Simulation summary

SevenNet-l3i5 (machine-learned potential) run on ScAlIn [F-43m, no. 216] finished: average volume per atom = 24.0 Å3/atom